{"formula": "Ag1 Ga5 In1", "sg": "P4/mmm", "xc": "PET-OMat-S (machine-learned potential)", "remark": "doubtful: it relaxed to a cell whose proportions differ from the given one's by over 8%", "elastic constant C44 [GPa]": 3.52, "Poisson's ratio (Hill average)": 0.439, "longitudinal speed of sound in a polycrystal [km/s]": 2.697, "transverse speed of sound in a polycrystal [km/s]": 0.890, "elastic Debye temperature [K]": 109.2}
{"formula": "Ag12 Cu1 In3", "sg": "P4/mmm", "xc": "PET-OMAD-S (machine-learned potential)", "elastic constant C44 [GPa]": 39.96, "Poisson's ratio (Hill average)": 0.379, "longitudinal speed of sound in a polycrystal [km/s]": 3.650, "transverse speed of sound in a polycrystal [km/s]": 1.612, "elastic Debye temperature [K]": 210.2}
{"formula": "Nb2 P4 Si4 Ta1 W1", "sg": "I4mm", "xc": "PET-OMat-S (machine-learned potential)", "elastic constant C44 [GPa]": 101.1, "Poisson's ratio (Hill average)": 0.227, "longitudinal speed of sound in a polycrystal [km/s]": 6.756, "transverse speed of sound in a polycrystal [km/s]": 4.014, "elastic Debye temperature [K]": 536.5}
{"formula": "Au2 Ni7", "sg": "P-31m", "xc": "MACE-MPA-0 (machine-learned potential)", "elastic constant C44 [GPa]": 59.84, "Poisson's ratio (Hill average)": 0.334, "longitudinal speed of sound in a polycrystal [km/s]": 4.702, "transverse speed of sound in a polycrystal [km/s]": 2.349, "elastic Debye temperature [K]": 336.6}